First-principles data

Task: estimate the r²SCAN+U result for Mg4NiO5 (C2/m).
Answer: average electron effective mass 5.60 m_e

Task: estimate the r²SCAN result for Zn8GaAl6 (No. 147).
Answer: minimum Zn–Al interatomic distance 2.56 Å, shortest Zn–Zn bond length 2.56 Å and minimum Ga–Al interatomic distance 2.94 Å

Q: What does r²SCAN give for Na4Ag (No. 88)?
A: The ħω_p (intraband, unscreened) is 4.18 eV, the first (lowest) plasmon energy is 6.12 eV, the LSPR quality factor −ε′/ε″ (λ = 633 nm) is 4.3, the αs (opaque sample) is 16 %, the visible transmittance T_vis at a film thickness of 10 nm is 70 % and the hyperbolic window width is 0.00 eV.

Q: What does r²SCAN give for Hf6VRh5 (No. 59)?
A: The hafnium 5d occupation number per atom is 2.9, the EF-referenced center of mass of the occupied Hf 5d partial DOS is -2.89 eV, the vanadium 3d occupation number per atom is 3.9, the EF-referenced center of mass of the occupied V 3d partial DOS is -1.83 eV, the rhodium 4d occupation number per atom is 8.3 and the EF-referenced center of mass of the occupied Rh 4d partial DOS is -3.31 eV.

Q: What does r²SCAN+U give for PaNpO4 (No. 166)?
A: The abs(m_spin) on Np (SOC) is 3.28 μ_B.

Task: estimate the r²SCAN result for NiSbP (No. 14).
Answer: ħω_p (intraband, unscreened) 3.40 eV, smallest principal value of unscreened ħω_p 3.07 eV, first (lowest) plasmon energy 19.01 eV, αs (opaque sample) 43 %, visible transmittance T_vis at a film thickness of 10 nm 13 % and hyperbolic window width 0.00 eV

Q: What does HSE06 give for Tl3Mn2Cl2F5 (I4/mmm)?
A: The size of the largest magnetic moment inside any manganese atomic sphere is 4.21 μ_B.

Q: What does r²SCAN+rVV10 give for SrLaBi2S6 (No. 14)?
A: The lanthanum 5d occupation number per atom is 1.8, the lanthanum 4f occupation number per atom is 0.2, the normalized first moment of the occupied La 4f projected density of states about the VBM is -2.07 eV, the bismuth 6s occupation number per atom is 1.9, the normalized first moment of the occupied Bi 6s projected density of states about the VBM is -10.53 eV and the bismuth 6p occupation number per atom is 2.2.

Task: estimate the r²SCAN+rVV10 result for C14H12O4S (No. 9).
Answer: conduction-band effective mass along c 3.7 m_e

Q: What does r²SCAN give for HfNi2Rh (No. 123)?
A: The relative change in magnetic moment per unit volumetric strain, (dM/M)/(dV/V) is 2.26 and the bulk modulus (K) is 206 GPa.

Q: What does r²SCAN give for Ti6Sn2O (No. 139)?
A: The average volume of titanium atoms by Bader partitioning is 13.1 Å^3, the average volume of tin atoms by Bader partitioning is 28.4 Å^3 and the average volume of oxygen atoms by Bader partitioning is 10.5 Å^3.

Q: What does r²SCAN give for Ca2AgOsO6 (No. 146)?
A: The μ_0M_s is 0.087 T and the degree of spin polarisation at the Fermi energy is 100 %.